Calculated properties

Compound & Method & Remark & Q along [-12-1-3] (formation + migration) [eV] & Activation energy including any defect formation (in the plane, perpendicular to [-12-1-3]) [eV] & Minimum activation energy over directions, referenced to bulk diffusion [eV] & Minimum Qgb plus segregation energy, relative to lattice diffusion [eV] \\
\hline
B diffusion along the (21-31) twin boundary in hcp Ru & RPBE & the same calculation in r2SCAN missed its lab check & 0.96 & 2.12 & -0.71 & -2.80 \\